First-principles data

m-ZrO2, Si_Zr-Si_Zr associate, charge +1, spin 1/2, about C1 symmetry, nucleus: O with 1 O at 2.13 Å and 3 Zr at 2.16 to 2.21 Å, with the most spin; HSE06; smallest-magnitude principal value of the ¹⁷O hyperfine tensor 15.9 MHz; ¹⁷O HFC principal value A_ii (second largest in magnitude) 17.0 MHz; oxygen-17 hyperfine interaction tensor eigenvalue farthest from zero -272 MHz; core-polarization contribution to the ¹⁷O isotropic hyperfine coupling constant 83.0 MHz
monoclinic HfO2 in P21/c, Sc on Hf's site next to interstitial Cu, charge +1, spin 1/2, about C1 symmetry; r²SCAN on HSE06 geometries; net spin magnetization summed over all Cu sites 0.58 electrons; net spin magnetization summed over all Hf sites 0.00 electrons; net spin magnetization summed over all O sites 0.43 electrons; net spin magnetization summed over all Sc sites -0.01 electrons
aqueous half-reaction [WOF4(OH)]⁻ + H⁺ + e⁻ → [WOF4(H2O)]⁻; LC-ωPBE-D3(BJ)/SMD//B3LYP-D4 with no outer waters (remark: the same calculation in ωB97M-V/SMD missed its lab check; the method's mean absolute error on like measurements is 0.44 V); standard electrode potential vs SHE -0.17 V
In-Ga-Zn oxide (amorphous, 1:2:1 metal atomic ratio), Ga atom (neighbours O at 1.86, 1.87 and 1.90 Å; H at 1.57 Å; nearest metal Zn at 2.99 Å; 1.57 Å from the defect) at an O vacancy holding two H (charge +2; as one H on metal and a hydroxyl; the missing O was bonded to 2 Ga and 1 Zn; nearest metals Ga at 1.6 Å, Zn at 2.7 Å, Ga at 2.8 Å, Ga at 2.8 Å and Ga at 3.1 Å); HSE06 ΔSCF on r²SCAN geometries (remark: not checked against measurements; a learned potential made the glass; without the cell's charged background, about 0.2 eV higher per unit of positive charge); Ga 2p core-level shift (CLS) from the mean Ga binding energy in the pristine film 0.16 eV
H_ad on the Si-terminated Mo3Si(110) slab already carrying 5.9 I adatoms per nm², simulation cell of 1.35 nm² in the surface plane; rev-vdW-DF2; net adsorbate charge (Bader partitioning of the electron density) -0.36 e; work function change upon adsorption, ΔΦ 0.00 eV; highest harmonic vibrational frequency of the adsorbate 1309 cm-1
the gas-phase ligand exchange SiH2I2 + SnCl4 → SiHClI2 + SnHCl3; r²SCAN-D4//ωB97X-D3(BJ) (remark: not checked against measurements); enthalpy of reaction at 298 K -18.8 kJ/mol
GaN, P_N-Li_Ga associate, charge -2, C3v symmetry, local vibrational mode: the highest of 7, mostly of atoms other than the defect's Li; PBEsol at r²SCAN's lattice (remark: may lie within the host's longitudinal optical band); harmonic wavenumber 749 cm-1
the reaction Ir(CH2CHCH)* → Ir* + CH2CHCH* on Ir(100); rev-vdW-DF2 (remark: this method missed its lab check); forward activation barrier from the adsorbed reactant 0.55 eV
theta-Al2O3 in No. 12, V_O-Ga_Al associate, charge -1, spin 1/2, on the Al site with 4 O at a mean 1.77 Å and the O site with 3 Al at a mean 1.79 Å, about C1 symmetry, nucleus: Al with 3 O at 1.81 to 1.88 Å and 1 Ga at 2.42 Å, 2.99 Å from the atom with the most spin; DD-PBE0 on HSE06 geometries; ²⁷Al nuclear quadrupole coupling constant (NQCC) -8.57 MHz; integrated spin magnetization in the atom's Voronoi volume 0.203 electrons
cleavage of hydrogen from surface-bound CH3CH(CH3)CH3, with CH3C(CH3)CH3 and H both staying adsorbed, on NiAl(100) terminated by aluminum; RPBE//rev-vdW-DF2 (remark: the reactant is unbound in this method, so this means little); forward activation barrier from the adsorbed reactant 1.53 eV
In-Ga-Zn oxide (amorphous, 2:3:1 metal atomic ratio), O atom (bonded to 2 In and 1 Ga; 2.67 Å from the defect) at an O vacancy (charge +2; the missing O was bonded to 4 In; nearest metals In at 2.2 Å, In at 2.4 Å, In at 2.6 Å, Ga at 2.7 Å and In at 2.8 Å); r2SCAN (remark: not checked against measurements; a learned potential made the glass; without the cell's charged background, about 0.2 eV higher per unit of positive charge; with the core hole its sign may differ); initial-state oxygen 1s core-electron binding energy minus its mean value in the film without defects 0.04 eV; change in the atom's initial-state O 1s binding energy on introducing the defect 0.32 eV
amorphous In-Ga-Zn oxide (In:Ga:Zn = 1:1:4), O atom (bonded to 1 In, 1 Ga and 1 Zn; 2.81 Å from the defect) at an O vacancy holding one H (charge +1; as H on metal; the missing O was bonded to 1 In and 3 Zn; nearest metals Zn at 1.8 Å, Zn at 1.8 Å, Zn at 2.0 Å, In at 2.4 Å and Ga at 3.6 Å); LAK on r²SCAN geometries (remark: such values missed their lab check; a learned potential made the glass); C_Q(¹⁷O) 4.55 MHz